With DD-PBE0 on HSE06 geometries, we obtain for titanium at the lanthanum position in hexagonal La₂O₃ (P3̄m1, no. 164) (charge 0, spin 1/2, about Cs symmetry, nucleus: La with 7 O at 2.37 to 2.79 Å, 3.95 Å from the atom with the most spin, mean of 2 alike) (remark: hardly checked against measurements for such a metal; the isotropic part lacks core polarization) an isotropic hyperfine constant a_iso of ¹³⁹La of -2.75 MHz and an axial component T of the ¹³⁹La A-tensor (A∥ = a_iso + 2T) of 0.23 MHz.